Mn₂CoNiSb₂ (space group R3m, No. 160), Pb-on-Sb substitution (Pb(Sb)) (next to 3 Co and 1 Ni), 1-in-8 replacement
functional: DFT-PBEsol
substitution energy: 1.47 eV

ZrTi2C3 (space group P-3m1), P substituting for C (next to 3 Ti and 3 Zr), 1 in 12
functional: DFT (LDA)
remark: doubtful: it includes the strain energy of another functional's geometry
substitution energy: 0.55 eV

Hg4Te3S (space group P-43m), Cl substituting for Te, 1 in 12
functional: PBE+D3
remark: doubtful: it includes the strain energy of another functional's geometry
substitution energy: -0.48 eV

Cd2SbTaAs4 (space group Pmm2), S substituting for As (next to 2 Cd and 2 Sb), 1 in 16
functional: PET-MAD-S 1.6 (machine-learned potential)
substitution energy: -0.87 eV

TiMoSi4 (space group F222), W substituting for Mo, 1 in 6
functional: DFT-PBEsol
substitution energy: 0.47 eV

Cd₅BeS₃Se₃ (space group P3m1, No. 156), P-on-S substitution (P(S)) (site 1 of 3), 1-in-12 replacement
functional: RPBE
remark: doubtful: it includes the strain energy of another functional's geometry
substitution energy: 2.03 eV

zinc blende InP, Ge-on-In substitution (Ge(In)), 1-in-27 replacement
functional: DFT-PBEsol
remark: doubtful
substitution energy: 0.94 eV

MgZnO2 (space group R-3m), N substituting for O, under -1.5% of biaxial strain in the (0001) plane ({111} on the underlying cubic axes), 1 in 26
functional: SevenNet-0+D3(BJ) (machine-learned potential)
substitution energy: 3.72 eV

Cu₂InAlO₄ (space group R-3m, No. 166), Zn-on-Al substitution (Zn(Al)), 1-in-4 replacement
functional: MACE-MPA-0 (machine-learned potential)
substitution energy: 3.72 eV

fcc Ni, substitutional Cu dopant (Cu(Ni)), 1-in-27 replacement
functional: MACE-MPA-0 (machine-learned potential)
substitution energy: 0.19 eV

PdAu₂Cu₅ (space group P4/mmm, No. 123), Ag-on-Au substitution (Ag(Au)) (next to 8 Cu and 4 Pd), 1-in-8 replacement
functional: DFT-PBE
substitution energy: 0.36 eV

Ag5PS4Cl2 (space group Amm2), Si substituting for P, 1 in 4
functional: DFT-PBEsol
substitution energy: -0.59 eV

ZrWCO (space group R3m, No. 160), Ti-on-Zr substitution (Ti(Zr)), 1-in-7 replacement
functional: DFT-r2SCAN
remark: doubtful: it includes the strain energy of another functional's geometry
substitution energy: -0.15 eV

NbW₃S₂Se₆ (space group P3m1, No. 156), Br-on-Se substitution (Br(Se)) (site 1 of 6), 1-in-18 replacement
functional: rev-vdW-DF2
substitution energy: 0.82 eV

NiCu₂Li (space group P4/mmm, No. 123), Mg-on-Li substitution (Mg(Li)), 1-in-8 replacement
functional: DFT-PBE
remark: doubtful: it includes the strain energy of another functional's geometry
substitution energy: -0.01 eV

Sc₂GaN₃ (space group P-3m1, No. 164), In-on-Sc substitution (In(Sc)), 1-in-8 replacement
functional: SCAN
remark: doubtful: it includes the strain energy of another functional's geometry
substitution energy: 4.92 eV

wurtzite GaN (space group P6₃mc, No. 186), C-on-N substitution (C(N)), (0001)-oriented, in-plane biaxial strain of -0.75%, 1 of 18 sites doped
functional: DFT-PBEsol
substitution energy: 3.74 eV

Tl3VSe4 (space group I-43m), As substituting for Se, 1 in 16
functional: MACE-MPA-0 (machine-learned potential)
substitution energy: 1.58 eV

In₇GaAs₈ (space group Pmm2, No. 25), N-on-As substitution (N(As)) (site 5 of 6), 1-in-16 replacement
functional: DFT-PBEsol
substitution energy: 1.54 eV

HfZr₂TiO₈ (space group Pm, No. 6), Cu-on-Ti substitution (Cu(Ti)), 1-in-4 replacement
functional: vdW-DF-C09
remark: doubtful: it includes the strain energy of another functional's geometry
substitution energy: 9.92 eV

Al2CS (space group R3m), P substituting for C, 1 in 7
functional: DFT-PBEsol
substitution energy: -0.94 eV

C (space group I41/amd), Ga substituting for C, under -1% of biaxial strain in the (001) plane, 1 in 32
functional: PET-OMat-S (machine-learned potential)
substitution energy: 8.48 eV

InGaP2 (space group Pm), C substituting for P (site 4 of 6), 1 in 12
functional: DFT-PBEsol
substitution energy: 2.79 eV

proustite (Ag₃AsS₃), Si-on-As substitution (Si(As)), 1-in-4 replacement
functional: DFT-PBE
remark: doubtful: it includes the strain energy of another functional's geometry
substitution energy: 0.17 eV

InSb₃Te₆, As-on-Te substitution (As(Te)) (site 5 of 6) in a sheet, 1-in-12 replacement
functional: PET-MAD-S 1.6 (machine-learned potential)
substitution energy: 0.63 eV

orthorhombic PtGe, Ga-on-Ge substitution (Ga(Ge)), 1-in-16 replacement
functional: DFT-PBEsol
substitution energy: -0.57 eV

KNaMg₂As₂ (space group Pmm2, No. 25), Si-on-As substitution (Si(As)) (site 2 of 2), (100)-oriented, in-plane biaxial strain of -1.5%, 1 of 8 sites doped
functional: DFT-PBEsol
substitution energy: 2.37 eV

BaSrF₂Cl₂ (space group Imma, No. 74), I-on-Cl substitution (I(Cl)) (9-fold site), 1-in-8 replacement
functional: MACE-MPA-0 (machine-learned potential)
substitution energy: 1.48 eV

Cu₃TeS₃Cl (space group R3m, No. 160), Se-on-Cl substitution (Se(Cl)), (0001)-oriented, in-plane biaxial strain of +0.8%, 1 of 4 sites doped
functional: DFT-PBE
substitution energy: 1.37 eV

KAuCl4 (space group P21/c), Pt substituting for Au (site 2 of 2), 1 in 4
functional: PET-OMat-S (machine-learned potential)
substitution energy: 0.27 eV

Sn₂STe (space group R-3m, No. 166), Bi-on-Sn substitution (Bi(Sn)), 1-in-14 replacement
functional: DFT (LDA)
substitution energy: 0.71 eV

tetragonal ZrO₂, P-on-O substitution (P(O)), 1-in-16 replacement
functional: vdW-DF2
remark: doubtful: it includes the strain energy of another functional's geometry
substitution energy: 8.07 eV